According to TPSS, TaNbTi2C2 (P3m1) (at the lattice parameters of TaNbMo2C2) has a density of states within about 0.2 eV of the Fermi level of 0.920 states/eV per atom.

According to PBEsol, Na2In2TeSe3 (C2) (at the lattice parameters of Ag2In2TeSe3) (remark: without LO-TO splitting) has a top optical phonon of 243 cm-1.

According to r²SCAN+D3(BJ)-ATM, Cu2AgAl3S6 (C2) has a hole mass (harmonic mean over directions) of 0.729 m_e.

According to HSE06, barium monoferrite (BaFe2S4) (I4/m) has an energy of formation of -1.16 eV/atom.

According to SevenNet-0+D3(BJ) (machine-learned potential), high-temperature tetragonal niobium oxyphosphate (biaxially strained by +1.6% in the (100) plane) has an energy relative to the unstrained cell of 4.247 meV/atom and a mean in-plane stress, positive in tension of 3.281 GPa.

According to r2SCAN, Cr4N (Cmmm) (at p = 7.5 GPa) (remark: without LO-TO splitting) has a top optical phonon of 648 cm-1.

At the PBEsol level, Si5CGe4 (I-4m2) (sheared by +2.4% between the [110] and [001] axes) (remark: without LO-TO splitting) shows a top optical phonon of 517 cm-1.

According to PBEsol, Ca2IrZn6 (P-3m1) has a bulk modulus of 78 GPa.

According to PET-OMAD-S (machine-learned potential), ZrPdAg (I4mm) has a lowest optical phonon at the zone centre (negative if imaginary) of 132.5 cm⁻¹.

According to HSE06, BaYTe2F (P4/mmm) has a theoretical band gap of 1.52 eV.

At the PET-OMAD-S (machine-learned potential) level, Zn5Se2Te3 (I-4m2) shows a shear modulus (Hill average) of 25.03 GPa, a Young's modulus (Hill average) of 65.05 GPa, an elastic constant C11 of 95.60 GPa, an elastic constant C12 of 24.86 GPa, an elastic constant C13 of 42.97 GPa and an elastic constant C33 of 73.78 GPa.

According to PET-OMat-S (machine-learned potential), ZrNbP (I4/mmm) has a shear modulus (Hill average) of 52.91 GPa, a Young's modulus (Hill average) of 143.2 GPa, an elastic constant C11 of 191.8 GPa, an elastic constant C12 of 181.5 GPa, an elastic constant C13 of 103.5 GPa and an elastic constant C33 of 302.3 GPa.

According to RPA@r²SCAN, B2 NiAl (Pm-3m) has an energy of formation of -0.59 eV/atom. Measurements on NiAl (Pm-3m) find a formation enthalpy of -118 kJ/mol (β′, 298 K).

According to PET-OMat-S (machine-learned potential), NbW2Mo9 (Immm) (biaxially strained by +1.5% in the (010) plane) has an energy relative to the unstrained cell of 8.803 meV/atom and a mean in-plane stress, positive in tension of 5.720 GPa.

At the HSE06 level, EuSn2 (P-3m1) (remark: doubtful: it relaxed to a cell whose proportions differ from the given one's by over 8%) shows a net moment of 2.34 μB/atom.

According to PBEsol, Ta2V2CN (Pm) (remark: without LO-TO splitting) has a top optical phonon of 703 cm-1.

At the OFR2 level, YV2Ga2 (I4/mmm) shows a density of states within about 0.2 eV of the Fermi level of 0.952 states/eV per atom.

At the HSE06 level, V5Pt (Cmmm) shows a bulk modulus of 239 GPa.

At the BEEF-vdW level, Al6CuNi5 (Immm) shows an energy of formation of -0.42 eV/atom.

According to MACE-MPA-0 (machine-learned potential), HfAuAl (P-6m2) has a volume of 18.2 Å³/atom.

According to vdW-DF-cx, Ca2PdCuP2 (P-6m2) has a volume of 18.9 Å³/atom.

At the r2SCAN level, magnesium hexafluorotitanate (C2/m) shows an energy of formation of -3.76 eV/atom.

According to PBEsol, ZnAsP (I212121) has an energy of formation of -0.10 eV/atom.

At the optB88-vdW level, Rb2BrI (R-3m) shows a volume of 44.9 Å³/atom.

According to r2SCAN, Mn4Pd4BiSb3 (P-43m) has a volume of 20.3 Å³/atom.

According to r2SCAN, Rb2MgH4 (I4/mmm) (at the lattice parameters of Cs2MgH4) has a lowest optical phonon at the zone centre (negative if imaginary) of 69.06 cm⁻¹, a mean electronic relative permittivity of 2.930, a long-wavelength refractive index (mean over directions) of 1.712 and a birefringence (extraordinary less ordinary index) of -0.053.

According to revTPSS, Li2ThGeSeS3 (Pm) (remark: doubtful: it includes the strain energy of another functional's geometry) has an energy of formation of -1.28 eV/atom.

At the PBEsol level, ScInGa2N4 (R-3m) shows a theoretical smallest direct gap of 1.846 eV.

At the rVV10 level, Ti4MoIr3 (P4/mmm) (remark: doubtful: it includes the strain energy of another functional's geometry) shows an energy of formation of -0.67 eV/atom.

According to AM05, Ti2Bi (I4/mmm) (biaxially strained by +3% in the (100) plane) has a density of states within about 0.2 eV of the Fermi level of 1.310 states/eV per atom.

According to PBEsol, Ti2Rh2SbAs (P-4m2) has a bulk modulus of 164 GPa.

At the PET-OMat-S (machine-learned potential) level, Nb6TaZn (I4/mmm) shows a shear modulus (Hill average) of 17.38 GPa, a Young's modulus (Hill average) of 50.25 GPa, an elastic constant C11 of 186.3 GPa, an elastic constant C12 of 144.4 GPa, an elastic constant C13 of 135.5 GPa and an elastic constant C33 of 184.7 GPa.